Simulation summary

Compound	Symmetry	Theory	States at the Fermi level [per eV per atom]
monoclinic As1 S1 Sc4 Se2	#10	DFT (r2SCAN)	0.48